Simulation summary

formula; space group; functional; remark; formation energy referenced to the P4/mmm phases of Mn2Pd3Cu and Mn2Ni3Cu [meV/atom]
Mn4NiPd5Cu2; I4/mmm; PBEsol; doubtful: the cell and its end members may not have kept one structure; 20.24